At the rev-vdW-DF2//r²SCAN+rVV10 level, the reaction Si-H* + HfCp(NMe2)3 → Si-NMe2* + HfH(C5H5)(NMe2)2 (HfCp(NMe2)3 = (cyclopentadienyl)tris(dimethylamido)hafnium) on (101) face of α-cristobalite (SiO2) bearing 4.9 silicon–hydrogen bonds per square nanometer (cell footprint 1.63 nm²) (remark: not checked against measurements) shows a reaction energy (from the separated reactants to the adsorbed products) of 0.18 eV, a reaction energy (from the separated reactants to the separated products) of 0.16 eV and a desorption energy of the gaseous product of -0.02 eV. At the rev-vdW-DF2//r²SCAN+rVV10 level, the reaction Si2H6 → SiH2(SiH3)* + H* on H/Ge(100)-(2×1) at one H per dimer atom (cell footprint 1.28 nm²) (remark: not checked against measurements) shows a reaction energy (from the separated reactants to the adsorbed products) of -0.25 eV. At the RPBE//r²SCAN+rVV10 level, the reaction Mo(C6H6)2 → Mo(C6H6)* + C6H6 on TiN(111), with a full layer of O in the places of the next N, and H on one O in three (0.93 nm² cell) (remark: not checked against measurements; a structure isn't fully relaxed) shows a reaction energy (from the separated reactants to the adsorbed products) of 1.11 eV, a reaction energy (from the separated reactants to the separated products) of 0.73 eV and a desorption energy of the gaseous product of -0.38 eV. At the optB88-vdW//r²SCAN+rVV10 level, the reaction Ru(EtCp)2 → C14H17Ru* + H* (by C-H scission; Ru(EtCp)2 = bis(ethylcyclopentadienyl)ruthenium) at a full inhibitor layer of pyridine (bound by pyridine → C5H4N* + H*; 2.0 per nm²), less one molecule per cell, on amorphous MoO3 with 4.1 OH per nm² (a model of molybdenum's native oxide) (1.46 nm² cell) (remark: not checked against measurements; one patch of a glass that a learned potential made) shows a reaction energy (from the separated reactants to the adsorbed products) of 0.43 eV. According to optB88-vdW//r²SCAN+rVV10, the reaction CCTBA → Co2(CO)5(C6H10)* + CO* (CCTBA = dicobalt hexacarbonyl tert-butylacetylene) at a full inhibitor layer of butanethiol (bound by BuSH → C4H9S* + ½ H2; 5.7 per nm²), less one molecule per cell, on bare Ru(0001) (1.57 nm² cell) (remark: not checked against measurements; a spectator ligand has slipped on or left its metal; other bonds change too) has a reaction energy (from the separated reactants to the adsorbed products) of 0.66 eV. According to rev-vdW-DF2//r²SCAN+rVV10, the reaction O-H* + SiH3(nBu) → O-SiH2(nBu)* + H2 (SiH3(nBu) = butylsilane) on amorphous HfO2 with 6.7 OH per nm² (1.19 nm² cell) (remark: not checked against measurements; one patch of a glass that a learned potential made) has a reaction energy (from the separated reactants to the adsorbed products) of -1.24 eV, a reaction energy (from the separated reactants to the separated products) of -1.16 eV, a reaction energy (from the separated reactants to the separated products, with the surface annealed) of -1.28 eV and a desorption energy of the gaseous product of 0.08 eV. According to rev-vdW-DF2//r²SCAN+rVV10, the reaction O-H* + Hf(MeCp)2Me(OMe) → O-Hf(MeCp)2Me* + MeOH (Hf(MeCp)2Me(OMe) = methoxo(methyl)bis(methylcyclopentadienyl)hafnium) on OH- and H-passivated Si(100)-(2×1) with one of each on every dimer and the OH groups lined up on a single side of the row (cell footprint 1.18 nm²) (remark: not checked against measurements) has a reaction energy (from the separated reactants to the adsorbed products) of -1.12 eV, a reaction energy (from the separated reactants to the separated products) of -0.44 eV and a desorption energy of the gaseous product of 0.68 eV. According to r²SCAN+rVV10, the reaction HfCp2Me2 → HfC6H8* + C5H5* + CH3* (in which further bonds part too; HfCp2Me2 = bis(cyclopentadienyl)dimethylhafnium) on bare molybdenum(110) (cell footprint 1.12 nm²) (remark: not checked against measurements; other bonds change too) has a reaction energy (from the separated reactants to the adsorbed products, with the surface annealed) of -3.78 eV. According to rev-vdW-DF2//r²SCAN+rVV10, the reaction RuCp2 → C10H9Ru* + H* (by C-H scission; RuCp2 = bis(cyclopentadienyl)ruthenium) on bare cobalt(0001) (cell footprint 0.84 nm²) (remark: not checked against measurements) has a reaction energy (from the separated reactants to the adsorbed products, with the surface annealed) of -1.24 eV. According to optB88-vdW//r²SCAN+rVV10, the reaction [C8H20NSi]* + HfCl4 → Cl* + [C8H20NSi]HfCl3* at a full inhibitor layer of (tert-butyl)(dimethylamino)dimethylsilane (bound by SiMe2(tBu)(NMe2) → SiC8H20N* + ½ H2; 2.0 per nm²) on bare tungsten(110) (cell footprint 1.48 nm²) (remark: not checked against measurements) has a reaction energy (from the separated reactants to the adsorbed products) of 0.45 eV. At the r²SCAN+rVV10 level, the reaction SiMe2(NMe2)2 → SiMe2(NMe2)* + NMe2* (SiMe2(NMe2)2 = bis(dimethylamino)dimethylsilane) on wurtzite-type CoO(0001) surface with a bridging OH coverage of 5.7 nm⁻² (model of the native oxide of Co) (cell footprint 1.40 nm²) (remark: not checked against measurements) shows a reaction energy (from the separated reactants to the adsorbed products) of -1.38 eV. At the optB88-vdW//r²SCAN+rVV10 level, the reaction Hf(NMe2)4 → C8H23HfN4* + H* (by C-H scission; Hf(NMe2)4 = tetrakis(dimethylamido)hafnium) on bare iridium(111) (cell footprint 1.02 nm²) (remark: not checked against measurements) shows a reaction energy (from the separated reactants to the adsorbed products, with the surface annealed) of -3.55 eV. At the HSE06-D3(BJ)//r²SCAN+rVV10 level, the reaction N-H* + HfCp(NMe2)3 → N-Hf(C5H5)(NMe2)2* + HNMe2 (HfCp(NMe2)3 = (cyclopentadienyl)tris(dimethylamido)hafnium) on β-Si3N4(0001) surface terminated with 6.0 Si-H and 6.0 NH groups per nm² (cell footprint 1.50 nm²) (remark: not checked against measurements) shows a reaction energy (from the separated reactants to the separated products) of -0.24 eV. According to rev-vdW-DF2//r²SCAN+rVV10, the reaction [C4H9S]* + HfCl4 → Cl* + [C4H9S]HfCl3 at a full inhibitor layer of butanethiol (bound by BuSH + OH* → C4H9S* + H2O; 5.8 per nm²) on hexagonal La2O3(0001) surface with a hydroxyl density of 10.0 OH/nm² (cell footprint 1.20 nm²) (remark: not checked against measurements; other bonds change too; the slab has a lower form; the surface has many forms, and lower ones may exist) has a reaction energy (from the separated reactants to the adsorbed products) of 2.19 eV and a reaction energy (from the separated reactants to the separated products) of 0.02 eV. At the rev-vdW-DF2//r²SCAN+rVV10 level, the reaction C2H5S* → C2H4 + SH* at a full inhibitor layer of diethyl disulfide (bound by Et2S2 → 2 C2H5S*; 2.7 per nm²) on bare Cu(111) (1.48 nm² cell) (remark: r2SCAN+rVV10 missed its lab check on layers' densities and losses) shows a reaction energy (to the separated products) of 1.18 eV. According to rev-vdW-DF2//r²SCAN+rVV10, the reaction AlMe2(OiPr) → C5H12AlO* + H* (by C-H scission; AlMe2(OiPr) = isopropoxodimethylaluminium) on disordered RuO2 adlayer on Ru(0001) with surface OH coverage of 3.8 per nm² (model of native RuOx on Ru) (cell footprint 1.57 nm²) (remark: not checked against measurements; a structure isn't fully relaxed; its electronic state is in doubt; one patch of a glass that a learned potential made; other bonds change too; the reference surface relaxed to a lower form) has a reaction energy (from the separated reactants to the adsorbed products) of -2.20 eV. At the RPBE//r²SCAN+rVV10 level, the reaction Hf(NEtMe)4 → C12H31HfN4* + H* (by C-H scission; Hf(NEtMe)4 = tetrakis(ethylmethylamido)hafnium) on NiSi(010) without adsorbates, in the Pnma convention that takes b as the shortest axis (cell footprint 2.26 nm²) (remark: not checked against measurements; the slab has a lower form) shows a reaction energy (from the separated reactants to the adsorbed products) of 1.67 eV. At the r²SCAN+rVV10 level, the reaction C2H5O* + H2O → EtOH + OH* at a full inhibitor layer of ethanol (bound by EtOH + OH* → C2H5O* + H2O; 5.6 per nm²) on Cu2O(100) surface bearing 5.6 bridging OH groups per nm², representing the native oxide of copper (cell footprint 1.43 nm²) (remark: this method missed its lab check on layers' densities and losses; the gaseous product is hardly bound there) shows a reaction energy (from the separated reactants to the adsorbed products) of 0.26 eV. According to r²SCAN+rVV10, the reaction MoO2Cl2 → MoO2Cl* + Cl* at a full inhibitor layer of pyridine (bound by pyridine → C5H4N* + ½ H2; 5.2 per nm²), less one molecule per cell, on bare cubic TaN(100), distorted (1.54 nm² cell) (remark: not checked against measurements; the ideal slab's distortion is peculiar to this cell) has a reaction energy (from the separated reactants to the adsorbed products) of -3.33 eV. At the HSE06-D3(BJ)//r²SCAN+rVV10 level, the reaction [C6H6N]* + Hf(NMe2)4 → NMe2* + [C6H6N]Hf(NMe2)3 (Hf(NMe2)4 = tetrakis(dimethylamido)hafnium) at a full inhibitor layer of aniline (bound by aniline + OH* → C6H6N* + H2O; 4.9 per nm²), less one molecule per cell, on (0001) facet of wurtzite-type ZnO bearing 5.6 bridging hydroxyl (OH) groups per square nanometer (cell footprint 1.44 nm²) (remark: not checked against measurements; a surface atom is drawn up, over an unknown barrier; in the adsorbed product the ligand only bridges to the surface; other bonds change too; the polar slab has an unscreened field) shows a reaction energy (from the separated reactants to the adsorbed products) of 1.51 eV.